| compound | space group | theory | result |
|---|---|---|---|
| intermetallic Ag$_{2}$GaSn | P4/mmm | DFT (r2SCAN) | permittivity at 633 nm (ε1) -20; permittivity at 633 nm (ε2) 16 |
| PrAg2Ge2 | I4/mmm, No. 139 | DFT (r2SCAN) | elastic constant (C11) 149 GPa; elastic constant (C12) 52.3 GPa; elastic constant (C13) 65.9 GPa; elastic constant (C33) 142 GPa; elastic constant (C44) 58.3 GPa; elastic constant (C66) 41.9 GPa |
| intermetallic ZrMnAl$_{5}$ | P4/mmm | DFT (r2SCAN) | formation energy -0.3 eV per atom |
| bismuth antimonide (BiSb) | Pmma | r2SCAN+rVV10 | mean Bader charge (Bi) 0.08 e; mean Bader charge (Sb) -0.08 e |